Computed values

At the r2SCAN+rVV10 level, Al-substituted polar orthorhombic HfO2 with Al on 12.5% of cation sites and 3.12% of the O sites vacant to compensate it ((001) film, 0% biaxial strain, one Hf28Al4O62 SQS, lowest-barrier unconstrained switching path found, 32 f.u.) (remark: a more distorted form of the stress-free polar phase is lower) shows a volume per cation at the transition state of 32.98 Å³ and a computed band-gap energy (at the transition state) of 4.61 eV. According to RPBE//r2SCAN+rVV10, the etch step CHF3(g) → CHF2 (on 1 P) + F (on 1 In) (CHF3 breaking its C-F bond) on bare (110) facet of InP (in-plane supercell area: 1.47 nm2) (remark: not checked against measurements) has an E(TS) − E(adsorbed state) of 1.50 eV, a saddle-point energy relative to the separated reactants of 1.57 eV, an energy barrier for the back reaction of 1.83 eV and an overall barrier height, max(Ej − Ei) for state j after state i of 1.57 eV. At the rev-vdW-DF2 on r2SCAN+rVV10 geometries level, one triplet O2 molecule in glassy Al2O3 (site of lowest insertion energy in one supercell, nearest atom of the unperturbed glass 2.47 Å from its center, tightest contact O–Al 2.40 Å) (remark: not checked against measurements; a learned potential made the glass; the search can miss sites where the gas takes an electron or reacts) shows an E_sol (vs. free gas, < 0 if bound) of 1.06 eV. At the HISS level, O-deficient site (V_O) with added S close to the a-HfO2/a-In2O3 interface (6.5 Å deep in a-In2O3, measured from interface 1) (remark: one site in one model; a lower structure may be missing; includes a wider rearrangement of the stack; not checked against measurements) shows a dissociation energy for release of a free S atom, EF = E_VBM of a-In2O3 of 3.68 eV. According to rev-vdW-DF2, solid Bi2(Et)4Te (molecular solid, SG P43212, 4 f.u./primitive cell) (remark: this method missed its lab check on differences between like compounds) has a zero-point contribution to ΔH_sub of -2.4 kJ/mol. According to DFT (r2SCAN), an O dopant on a Se site complexed with a P dopant on a Se site in 2H-tungsten diselenide (2H polytype, at the measured lattice, charge 0, C1 symmetry, local vibrational mode: the 3rd highest of 7) has an isotopic shift in harmonic frequency when the defect's ¹⁶O is replaced by ¹⁸O of -26.5 cm^-1. At the r2SCAN ΔSCF on HSE06 geometries level, an Al atom (bonded to 4 O at 1.75 to 1.82 Å; 1.3 Å from the defect's centre; 0.1 Å into the amorphous InGaZnO4 from the interface) at an O vacancy with added 2 Cl (charge 0; 0.9 Å into the amorphous InGaZnO4 from the interface) in a stack of amorphous InGaZnO4 with an amorphous Al2O3 overlayer (remark: atoms' shifts narrowly missed their lab check; one small model of the interface; includes a wider rearrangement of the stack; the frozen core made Al's shifts 12% off in test molecules; the band offset between the layers probably has the wrong sign) shows an aluminum 2p binding energy minus its average over the interior of the amorphous Al2O3 lacking the defect of -0.12 eV. According to r2SCAN+rVV10, HfCp(NMe2)3 adsorbed on bare θ-TaN(0001), ending in Ta (coverage 1.12 per nm², intact) (remark: partly dissociated, with a bond stretched by over 18%; the surface is metastable, as it has a lower form) has a net atoms-in-molecules (Bader) charge on the adsorbate of -2.16 e. At the ωB97M-V/SMD//B3LYP-D4 with 12 explicit outer waters level, the protolytic equilibrium [Ca(C6H4O2)(H2O)6] ⇌ H⁺ + [Ca(C6H4O2)(OH)(H2O)4]⁻ + H2O in aqueous medium (ligand, in any protonation state: catecholate) (remark: this method missed its lab check; the method's mean absolute error on like measurements is 1.6 log units) shows a pK_a at 25 °C of 12.6 and a ΔG°_rxn(25 °C) of 71.7 kJ/mol. At the HSE06-D3(BJ)//r2SCAN+rVV10 level, the reaction O-H* + LaCp3 → O-La(C5H5)2* + CpH (first ligand exchange) on OH-terminated α-cristobalite SiO2(101) with 4.9 OH nm⁻² as single silanols (computational cell spanning 1.63 nm^2) shows a computed thin-slab band gap with surface states for the starting surface of 7.75 eV, a vacuum-aligned highest occupied eigenvalue of the initial slab of -9.20 eV, a vacuum-aligned lowest empty level of the slab before the surface reaction of -1.44 eV, a computed E_gap (thin slab, incl. surface states, TS) of 4.07 eV, a computed thin-slab band gap including surface states after the reaction and removal of any gaseous product of 4.46 eV and an E_HOMO (slab, vs. vacuum, after reaction, any gas product removed) of -5.98 eV. According to hybrid DFT (HSE06), F on O's site next to Si on Hf's site in HfO2 (Pca21) (charge 0, spin 1/2, on the O site with 3 Hf at a mean 2.10 Å, about C1 symmetry) (remark: this charge is never the stable one; the electron may be partly the host's own) has a combined contribution of all fluorine atoms to the net spin magnetisation of 0.04 electrons, a combined contribution of all hafnium atoms to the net spin magnetisation of 0.04 electrons, a combined contribution of all oxygen atoms to the net spin magnetisation of 0.32 electrons and a combined contribution of all silicon atoms to the net spin magnetisation of 0.60 electrons. At the r2SCAN with semicore states level, an O atom (bonded to 3 In at 2.10 to 2.11 Å) in non-crystalline In2O3 (defect-free, melt-quenched sample 7) (remark: such values missed their lab check; a learned potential made the glass) shows a C_Q(¹⁷O) of 4.29 MHz.